Calculated properties

crystal; symmetry; system; method; remark; surface energy [J/m2]
Ge2Pd2U(100); I4/mmm; 8.2 Å film; DFT (PBEsol); not the ground state; 1.66
Nb2Rh(101); I4/mcm; 6.0 Å film; DFT (PBEsol); -; 2.59
NbVRu2; P4/mmm; (110) surface, 8.2 Å film; PET-MAD-S 1.6 (machine-learned potential); -; 2.74
KPF6; R-3; (11-20) surface, 14.6 Å film; DFT (PBEsol); -; 0.07
AgInTi(11-20); P63/mmc; 7.0 Å film; HSE12s; doubtful: it includes the strain energy of another functional's geometry; 1.23
Au2Ga2Y(100); I4/mmm; 4.0 Å film; HSE06 hybrid DFT; doubtful: it includes the strain energy of another functional's geometry; 1.12
Al3NiTa2(10-10); P63/mmc; 13.2 Å film; PET-OMat-S (machine-learned potential); -; 2.06
Pb3S2Se(100); Immm; 8.4 Å film; HSE06 hybrid DFT; -; 0.23